Calculated properties

- adsorbate-free Ru(0001) versus β-phase Si₃N₄(0001) with coverages of 6.0 OH nm⁻² and 6.0 NH nm⁻², initial uptake of tricarbonyl(trimethylenemethane)ruthenium after the inhibitor acetylacetone (enol) (100 Pa; a full layer wherever it stays), precursor at 10 Pa: transition-state theory on optB88-vdW//r2SCAN+rVV10 (no better than guessing on published processes) (remark: r2SCAN+rVV10 missed its lab check on sticking probabilities; first steps on ideal surfaces, not a film's selectivity; the limits are for a further step that takes 1 s or no time; the slab has a lower form; this approach missed its lab check on selectivity; uptake on Ru(0001) is rough; uptake on hydroxylated Si3N4 may be too low) log₁₀ of uptake rate on Ru(0001) over hydroxylated Si₃N₄ (lower limit, 250 °C) 2.8, log₁₀ of uptake rate on Ru(0001) over hydroxylated Si₃N₄ (lower limit, 350 °C) 2.4, upper-bound estimate of the decadic logarithm of the uptake-rate ratio of Ru(0001) to hydroxylated Si₃N₄ at 250 °C 4.1, upper-bound estimate of the decadic logarithm of the uptake-rate ratio of Ru(0001) to hydroxylated Si₃N₄ at 350 °C 4.5